Calculated properties

Sc3MgIn4 (I4/mmm, no. 139) | r2SCAN | average interband ε₂ between 800 and 2500 nm 30
ZnIn3AsSe4 (P1, no. 1) | r2SCAN+rVV10 | shear modulus 20.1 GPa | Young's modulus 51.2 GPa | Poisson ratio 0.27 | crystallographic density Dx 5.42 g/cm^3 | bulk modulus of elasticity 37.2 GPa | universal anisotropy factor AU 1.1
Fe4PtAl5 (P4/mmm) | r2SCAN | average volume of iron atoms by Bader partitioning 17.8 Å³ | average volume of platinum atoms by Bader partitioning 23.5 Å³ | average volume of aluminum atoms by Bader partitioning 6.4 Å³
RbMgSbS3 (P21/m, no. 11) | r2SCAN+rVV10 | CBM effective mass 0.53 m0
BaSnAs (P4/nmm, no. 129) | r2SCAN+rVV10 | bulk elastic modulus 37 GPa
Pt2CuAu8 (C2/m, no. 12) | r2SCAN | interband imaginary permittivity ε″ at 0.5 eV 54 | interband imaginary permittivity ε″ at 0.75 eV 24 | interband imaginary permittivity ε″ at 1 eV 19 | interband imaginary permittivity ε″ at 1.25 eV 17 | interband imaginary permittivity ε″ at 1.5 eV 17 | interband imaginary permittivity ε″ at 2 eV 15
C13H15N3O2 (P-1) | HSE06 | calculated smallest direct gap 3.39 eV | calculated band gap with SOC 3.35 eV
Pd3PtIn2 (Cmmm) | r2SCAN | cell volume per atom 16.5 Å3/atom
Sc6PtAl3 (P21/m, no. 11) | r2SCAN | spontaneous magnetization 0.083 T | spin polarization P at the Fermi energy 8 %
Sc3CuC4 (Immm) | r2SCAN | DOS(EF) 0.32 per eV per atom
LiGd4AuO8 (Cmmm) | r2SCAN shifted to the HSE06 gap | threshold energy for direct absorption of 1 per micrometer 4.54 eV | calculated excess of the optical onset over the energy gap 0.91 eV | threshold energy for direct absorption of 10 per micrometer 5.22 eV | α at 589 nm (direct transitions only) 0.00 per μm | ideal solar conversion efficiency of a 0.5 micron thick PV cell without phonon-assisted absorption 0.1 %
CuBr3 (P-1) | r2SCAN+rVV10 | cell volume per atom 26.6 Å3/atom